Relaxed structures from a DFT study of Mg on Ga's site in Ga7AlAs8 (F-43m)

They can include metastable forms and reference structures, such as a clean host or a free molecule. Learned potentials proposed many of the starting structures, and made any amorphous part.

A periodic cell (Al4As32Ga27Mg, charge -1), relaxed in r2SCAN:
64
Lattice="0 11.3396 0 -11.3396 0 0 0 0 11.3396" pbc="T T T"
Ga -2.848 2.844 0.017
Al -0.007 5.661 0.003
Ga -8.496 8.493 0.017
Al -5.679 11.334 0.003
Mg -0.017 11.322 0.015
As -7.096 1.419 1.415
As -9.921 4.245 1.414
As -4.264 4.268 1.417
As -7.073 7.075 1.417
As -1.411 7.103 1.408
As -4.238 9.928 1.407
As -1.459 1.473 1.455
As -9.867 9.881 1.455
Ga -2.841 0.034 2.835
Ga -5.672 2.832 2.829
Ga -0.022 2.845 2.842
Ga -8.508 5.668 2.829
Ga -2.829 5.685 2.825
Ga -11.305 8.499 2.835
Ga -5.656 8.51 2.824
Ga -8.495 11.317 2.843
As -9.933 1.407 4.249
As -7.09 4.25 4.249
As -1.413 9.927 4.232
As -4.272 1.414 4.267
As -1.422 4.268 4.26
As -9.926 7.068 4.267
As -4.259 7.081 4.254
As -7.071 9.918 4.26
Ga -5.676 0 5.673
Ga -8.512 2.828 5.661
Ga -2.834 2.832 5.667
Al -5.676 5.664 5.671
Ga 0 5.664 5.673
Ga -8.508 8.506 5.667
Ga -2.83 8.511 5.651
Al -0.007 11.332 5.673
As -7.083 1.418 7.079
As -1.418 1.419 7.089
As -9.922 4.257 7.079
As -4.252 4.251 7.085
As -7.089 7.088 7.085
As -1.423 7.077 7.068
As -9.921 9.921 7.09
As -4.264 9.918 7.069
Ga -8.506 0.026 8.501
Ga -11.314 2.834 8.501
Ga -5.665 2.829 8.506
Ga -8.511 5.675 8.506
Ga -2.833 5.668 8.505
Ga -5.672 8.507 8.505
Ga -0.021 8.493 8.491
Ga -2.846 11.319 8.491
As -9.897 1.443 9.893
As -4.255 1.407 9.928
As -1.419 4.244 9.918
As -7.082 4.258 9.918
As -9.933 7.085 9.929
As -4.271 7.07 9.922
As -7.095 9.922 9.917
As -1.458 9.881 9.863
Ga -8.504 2.835 11.308
Ga -5.676 5.664 11.335
Ga -2.839 8.501 11.301

A periodic cell (Al4As32Ga27Mg, charge -1), relaxed in r2SCAN:
64
Lattice="0 11.3396 0 -11.3396 0 0 0 0 11.3396" pbc="T T T"
Al -11.318 5.665 0.003
Ga -5.668 5.665 0.002
Al -5.676 11.338 0.004
As -7.09 1.421 1.414
As -1.448 1.387 1.365
As -9.88 4.292 1.376
As -4.239 4.252 1.415
As -7.076 7.098 1.415
As -1.415 7.083 1.415
As -9.92 9.932 1.415
As -4.261 9.912 1.411
Ga -2.834 0.001 2.794
Mg -11.326 2.822 2.845
Ga -5.667 2.837 2.831
Ga -8.498 5.674 2.805
Ga -11.334 8.504 2.831
Ga -5.662 8.504 2.829
Ga -2.842 5.686 2.859
Ga -8.492 11.336 2.856
As -4.237 1.422 4.246
As -7.09 4.255 4.248
As -7.067 9.911 4.248
As -1.409 9.939 4.239
As -9.87 1.363 4.303
As -1.449 4.303 4.281
As -9.921 7.078 4.253
As -4.27 7.096 4.26
Ga -5.659 0.008 5.66
Ga -8.492 2.812 5.67
Ga -2.834 2.873 5.667
Al -5.675 5.664 5.671
Ga -0.027 5.681 5.678
Ga -8.505 8.507 5.663
Ga -2.826 8.516 5.652
Al -11.31 11.33 5.677
As -7.068 1.421 7.096
As -1.408 1.428 7.068
As -9.919 4.253 7.076
As -4.26 4.256 7.096
As -7.089 7.088 7.084
As -1.419 7.109 7.097
As -9.918 9.911 7.098
As -4.244 9.927 7.082
Ga -8.504 0.006 8.502
Ga -2.824 0.015 8.492
Ga -11.335 2.837 8.502
Ga -5.662 2.839 8.504
Ga -8.508 5.671 8.504
Ga -2.829 5.67 8.503
Ga -11.327 8.501 8.506
Ga -5.666 8.507 8.499
As -9.922 1.416 9.928
As -4.27 1.408 9.911
As -7.077 4.251 9.91
As -1.416 4.254 9.924
As -9.931 7.085 9.922
As -4.253 7.085 9.924
As -7.087 9.922 9.919
As -1.418 9.91 9.899
Ga -2.842 2.808 11.321
Ga -8.5 2.861 11.333
Ga -8.509 8.504 11.336
Ga -2.829 8.505 11.338
Ga -0.027 11.331 11.326

A periodic cell (Al8As64Ga55Mg, charge -1), relaxed in r2SCAN:
128
Lattice="-11.3396 0 11.3396 0 11.3396 11.3396 -11.3396 11.3396 0" pbc="T T T"
Ga -5.665 5.663 0.005
Ga -8.51 8.509 0.002
As -1.456 1.378 1.376
As -4.241 4.251 1.418
As -7.087 7.087 1.416
As -9.922 9.932 1.417
Ga -5.662 2.836 2.834
Ga -8.503 5.67 2.836
Ga -11.341 8.515 2.833
Ga -2.839 5.676 2.864
Ga -8.5 11.34 2.86
As -12.756 9.934 4.249
As -7.076 9.911 4.246
As -4.243 1.419 4.25
As -7.082 4.256 4.253
As -1.458 4.294 4.292
As -9.921 7.093 4.252
As -4.266 7.097 4.252
As -9.876 12.709 4.301
Ga -5.665 0.006 5.663
Ga -8.503 2.839 5.667
Ga -2.839 2.866 5.674
Ga -11.335 5.671 5.67
Al -5.668 5.674 5.672
Ga -0.029 5.674 5.673
Ga -14.167 8.51 5.66
Ga -8.503 8.511 5.674
Ga -2.838 8.503 5.67
Al -11.314 11.338 5.67
Ga -5.675 11.337 5.671
Ga -8.498 14.149 5.669
As -7.087 1.418 7.085
As -9.92 4.253 7.092
As -4.265 4.253 7.095
As -12.757 7.086 7.085
As -7.086 7.087 7.084
As -1.415 7.099 7.097
As -15.59 9.923 7.085
As -9.929 9.915 7.094
As -4.253 9.924 7.086
As -12.755 12.759 7.074
As -7.075 12.762 7.097
As -9.922 15.592 7.076
Ga -8.51 0.003 8.507
Ga -11.341 2.835 8.514
Ga -5.666 2.838 8.503
Ga -14.167 5.662 8.51
Ga -8.501 5.676 8.508
Ga -2.839 5.673 8.5
Ga -11.336 8.506 8.502
Ga -5.673 8.506 8.504
Ga -14.167 11.348 8.498
Ga -8.503 11.335 8.497
Ga -2.838 11.34 8.507
Ga -11.341 14.176 8.494
Ga -8.511 17.007 8.499
As -9.922 1.418 9.931
As -7.077 4.248 9.91
As -12.754 4.253 9.933
As -15.591 7.085 9.923
As -9.928 7.099 9.911
As -4.254 7.088 9.922
As -18.426 9.925 9.923
As -12.757 9.923 9.922
As -7.088 9.925 9.921
As -1.414 9.912 9.909
As -15.592 12.756 9.923
As -9.921 12.757 9.916
As -4.266 12.758 9.912
As -12.757 15.595 9.917
As -7.088 15.593 9.921
As -9.925 18.425 9.923
Ga -8.5 2.861 11.338
Al -11.311 5.674 11.334
Ga -5.675 5.673 11.336
Ga -14.168 8.499 11.346
Ga -8.501 8.501 11.333
Ga -2.838 8.509 11.337
Al -17.01 11.343 11.341
Ga -11.335 11.338 11.337
Al -5.668 11.336 11.335
Ga -0.029 11.336 11.335
Ga -2.837 14.145 11.333
Ga -14.175 14.179 11.335
Ga -8.504 14.173 11.339
Al -11.344 17.011 11.336
As -9.876 4.304 12.706
As -12.754 7.075 12.756
As -7.076 7.099 12.76
As -15.591 9.924 12.754
As -9.921 9.918 12.756
As -4.265 9.914 12.756
As -18.431 12.754 12.752
As -12.757 12.756 12.755
As -7.081 12.755 12.752
As -15.597 15.593 12.755
As -9.923 15.596 12.753
As -12.756 18.431 12.752
Ga -8.499 5.671 14.147
Ga -2.838 11.335 14.143
Ga -17.005 8.505 14.175
Ga -11.341 8.494 14.174
Ga -5.666 8.506 14.171
Ga -14.176 11.337 14.177
Ga -8.503 11.342 14.17
Mg -22.663 14.177 14.173
Ga -17.022 14.174 14.173
Ga -11.337 14.176 14.172
Ga -14.175 17.013 14.169
As -9.923 7.078 15.591
As -12.757 9.92 15.592
As -7.088 9.923 15.591
As -15.597 12.757 15.592
As -9.925 12.755 15.594
As -18.431 15.595 15.593
As -12.758 15.593 15.592
As -15.591 18.426 15.593
Ga -8.51 8.5 17.005
Al -11.344 11.338 17.009
Ga -14.176 14.172 17.012
Al -17.01 17.006 17.004
As -9.924 9.925 18.424
As -12.756 12.755 18.428
As -15.59 15.595 18.425
As -18.425 18.424 18.423
Ga -11.339 8.505 19.842
Ga -17.005 14.174 19.843
Ga -17.011 19.844 19.843

A periodic cell (Al4As32Ga27Mg, charge -1), relaxed in HSE06:
64
Lattice="0 11.3396 0 -11.3396 0 0 0 0 11.3396" pbc="T T T"
Al -11.318 5.665 0.003
Ga -5.668 5.665 0.002
Al -5.676 11.338 0.004
As -7.09 1.421 1.414
As -1.448 1.387 1.365
As -9.88 4.292 1.376
As -4.239 4.252 1.415
As -7.076 7.098 1.415
As -1.415 7.083 1.415
As -9.92 9.932 1.415
As -4.261 9.912 1.411
Ga -2.834 0.001 2.794
Mg -11.326 2.822 2.845
Ga -5.667 2.837 2.831
Ga -8.498 5.674 2.805
Ga -11.334 8.504 2.831
Ga -5.662 8.504 2.829
Ga -2.842 5.686 2.859
Ga -8.492 11.336 2.856
As -4.237 1.422 4.246
As -7.09 4.255 4.248
As -7.067 9.911 4.248
As -1.409 9.939 4.239
As -9.87 1.363 4.303
As -1.449 4.303 4.281
As -9.921 7.078 4.253
As -4.27 7.096 4.26
Ga -5.659 0.008 5.66
Ga -8.492 2.812 5.67
Ga -2.834 2.873 5.667
Al -5.675 5.664 5.671
Ga -0.027 5.681 5.678
Ga -8.505 8.507 5.663
Ga -2.826 8.516 5.652
Al -11.31 11.33 5.677
As -7.068 1.421 7.096
As -1.408 1.428 7.068
As -9.919 4.253 7.076
As -4.26 4.256 7.096
As -7.089 7.088 7.084
As -1.419 7.109 7.097
As -9.918 9.911 7.098
As -4.244 9.927 7.082
Ga -8.504 0.006 8.502
Ga -2.824 0.015 8.492
Ga -11.335 2.837 8.502
Ga -5.662 2.839 8.504
Ga -8.508 5.671 8.504
Ga -2.829 5.67 8.503
Ga -11.327 8.501 8.506
Ga -5.666 8.507 8.499
As -9.922 1.416 9.928
As -4.27 1.408 9.911
As -7.077 4.251 9.91
As -1.416 4.254 9.924
As -9.931 7.085 9.922
As -4.253 7.085 9.924
As -7.087 9.922 9.919
As -1.418 9.91 9.899
Ga -2.842 2.808 11.321
Ga -8.5 2.861 11.333
Ga -8.509 8.504 11.336
Ga -2.829 8.505 11.338
Ga -0.027 11.331 11.326

A periodic cell (Al4As32Ga27Mg, net moment 1 μB), relaxed in HSE06:
64
Lattice="0 11.3396 0 -11.3396 0 0 0 0 11.3396" pbc="T T T"
Al -5.674 0.003 0.008
Al -11.316 5.667 0.006
Ga -5.666 5.671 0.001
Ga -2.825 8.506 0.002
As -7.094 1.421 1.414
As -1.472 1.367 1.35
As -9.884 4.286 1.377
As -4.247 4.253 1.416
As -7.08 7.095 1.412
As -1.417 7.082 1.415
As -9.92 9.925 1.416
As -4.266 9.906 1.408
Mg -11.326 2.82 2.843
Ga -5.666 2.838 2.833
Ga -8.497 5.675 2.807
Ga -11.335 8.507 2.833
Ga -5.661 8.504 2.831
Ga -2.839 11.335 2.807
Ga -2.84 5.694 2.86
Ga -8.484 11.338 2.858
As -4.243 1.42 4.246
As -7.091 4.255 4.245
As -9.922 7.079 4.249
As -7.068 9.907 4.248
As -1.411 9.935 4.24
As -9.874 1.355 4.302
As -1.46 4.301 4.281
As -4.273 7.097 4.259
Ga -5.655 0.009 5.664
Ga -8.489 2.822 5.667
Ga -2.834 2.871 5.671
Al -5.672 5.667 5.672
Ga -0.012 5.683 5.676
Ga -8.5 8.509 5.666
Ga -2.823 8.518 5.654
Al -11.311 11.329 5.681
As -7.073 1.417 7.092
As -1.411 1.426 7.066
As -9.923 4.248 7.075
As -4.263 4.254 7.096
As -7.09 7.088 7.083
As -1.422 7.104 7.093
As -9.918 9.907 7.099
As -4.245 9.924 7.083
Ga -8.5 0.007 8.503
Ga -2.819 0.021 8.493
Ga -11.336 2.838 8.502
Ga -5.661 2.847 8.506
Ga -8.503 5.676 8.503
Ga -2.826 5.672 8.503
Ga -11.317 8.502 8.509
Ga -5.663 8.511 8.502
As -9.923 1.416 9.922
As -4.272 1.405 9.908
As -7.082 4.25 9.908
As -1.415 4.255 9.92
As -9.931 7.081 9.921
As -4.254 7.084 9.92
As -7.088 9.922 9.918
As -1.423 9.908 9.899
Ga -2.841 2.829 11.319
Ga -8.497 2.864 11.336
Ga -8.502 8.506 11.334
Ga -0.004 11.333 11.328

A periodic cell (Al4As32Ga27Mg, charge -1), relaxed in DD-RSH-CAM:
64
Lattice="0 11.3396 0 -11.3396 0 0 0 0 11.3396" pbc="T T T"
Al -11.318 5.665 0.003
Ga -5.668 5.665 0.002
Ga -2.829 8.505 0
Al -5.675 11.338 0.004
As -7.086 1.414 1.409
As -1.448 1.387 1.364
As -9.886 4.296 1.372
As -4.239 4.252 1.415
As -7.075 7.098 1.415
As -1.41 7.077 1.41
As -9.92 9.933 1.414
As -4.268 9.916 1.406
Ga -2.833 0 2.794
Mg -11.326 2.821 2.846
Ga -5.668 2.837 2.831
Ga -8.498 5.673 2.805
Ga -11.335 8.505 2.831
Ga -5.663 8.503 2.83
Ga -2.843 5.685 2.86
Ga -8.492 11.335 2.857
As -4.236 1.423 4.245
As -7.067 9.912 4.248
As -1.404 9.944 4.246
As -9.873 1.36 4.307
As -7.085 4.26 4.254
As -1.448 4.304 4.281
As -9.92 7.079 4.252
As -4.274 7.093 4.263
Ga -5.659 0.009 5.66
Ga -8.493 2.811 5.671
Ga -2.834 2.873 5.667
Al -5.675 5.664 5.671
Ga -0.027 5.681 5.677
Ga -8.505 8.507 5.663
Ga -2.827 8.515 5.653
Al -11.309 11.331 5.676
As -7.067 1.421 7.096
As -1.404 1.422 7.063
As -9.919 4.254 7.075
As -4.267 4.261 7.091
As -7.084 7.082 7.079
As -1.418 7.109 7.096
As -9.924 9.915 7.094
As -4.244 9.927 7.081
Ga -8.504 0.005 8.501
Ga -2.825 0.015 8.492
Ga -11.337 2.838 8.502
Ga -5.662 2.838 8.505
Ga -8.509 5.67 8.504
Ga -2.829 5.669 8.502
Ga -11.328 8.501 8.506
Ga -5.667 8.507 8.499
As -9.921 1.417 9.927
As -4.274 1.404 9.914
As -7.076 4.251 9.91
As -1.411 4.258 9.931
As -9.934 7.082 9.925
As -4.252 7.087 9.922
As -7.082 9.927 9.925
As -1.418 9.911 9.899
Ga -2.843 2.807 11.321
Ga -8.5 2.861 11.334
Ga -8.509 8.504 11.336
Ga -0.027 11.331 11.326

A periodic cell (Al4As32Ga27Mg, net moment 1 μB), relaxed in DD-RSH-CAM:
64
Lattice="0 11.3396 0 -11.3396 0 0 0 0 11.3396" pbc="T T T"
Al -5.674 0.003 0.007
Al -11.316 5.667 0.006
Ga -5.666 5.671 0.002
Ga -2.825 8.506 0.003
As -1.471 1.367 1.35
As -7.089 1.414 1.409
As -9.891 4.291 1.373
As -4.247 4.253 1.416
As -7.08 7.095 1.412
As -1.413 7.075 1.41
As -9.919 9.925 1.416
As -4.272 9.911 1.404
Mg -11.326 2.819 2.844
Ga -5.667 2.839 2.833
Ga -8.497 5.675 2.806
Ga -11.336 8.508 2.833
Ga -5.662 8.503 2.832
Ga -2.839 11.334 2.807
Ga -2.842 5.694 2.861
Ga -8.484 11.337 2.859
As -4.242 1.421 4.245
As -9.921 7.08 4.247
As -7.068 9.908 4.248
As -1.406 9.94 4.247
As -9.877 1.352 4.306
As -7.086 4.26 4.251
As -1.459 4.301 4.281
As -4.277 7.094 4.262
Ga -5.655 0.009 5.664
Ga -8.489 2.821 5.668
Ga -2.834 2.871 5.672
Al -5.672 5.668 5.672
Ga -0.011 5.684 5.675
Ga -8.5 8.51 5.666
Ga -2.824 8.517 5.655
Al -11.31 11.33 5.681
As -7.072 1.417 7.091
As -1.407 1.42 7.061
As -9.923 4.249 7.074
As -4.269 4.259 7.091
As -7.085 7.082 7.079
As -1.421 7.104 7.092
As -9.924 9.912 7.094
As -4.245 9.924 7.082
Ga -8.5 0.006 8.502
Ga -2.82 0.021 8.494
Ga -11.337 2.838 8.502
Ga -5.661 2.846 8.507
Ga -8.504 5.675 8.504
Ga -2.825 5.671 8.503
Ga -11.317 8.502 8.51
Ga -5.664 8.511 8.502
As -9.922 1.417 9.921
As -4.276 1.402 9.911
As -7.081 4.251 9.908
As -1.41 4.259 9.927
As -9.934 7.078 9.924
As -4.253 7.085 9.919
As -7.083 9.927 9.924
As -1.422 9.909 9.899
Ga -2.842 2.828 11.319
Ga -8.497 2.864 11.337
Ga -8.503 8.506 11.335
Ga -0.004 11.333 11.328
